Computed values

* cubic Sr2TiSnO6 (Fm-3m), at 4.5 GPa: hybrid DFT (HSE06) calculated bandgap 4.85 eV